DFT results

LaLu2Co2B2O3 in I4/mmm by PET-MAD-S 1.6 (machine-learned potential) => wavenumber of the lowest-lying optical phonon at the Brillouin zone centre (negative if imaginary) -113.5 cm^-1